r2SCAN meta-GGA predicts that Si3Ge (P-4m2) with Tl on 1.04% of the Si sites (3.8×10²⁰ cm⁻³) (ordered alloy, periodic array of neutral dopants, site beside 2 Si and 2 Ge, at the undoped r2SCAN lattice, site symmetry mm2, no spin-orbit coupling) (remark: not checked against measurements; another form is close in energy, and other methods may prefer it) has a shift on doping of the fourth-lowest level into which the valence band edge splits of 0.202 eV and a spectral weight of the fourth-lowest level into which the valence band edge splits of 35 %. r²SCAN+rVV10 predicts that an adsorbed Na monomer on the p(2×2) buckled-dimer phase of clean Si(100) (remark: this method missed its lab check on metal adatoms; probably depends on the cell's size) has an E<sub>ads</sub> (vs. isolated atom, negative = bound) of -2.397 eV.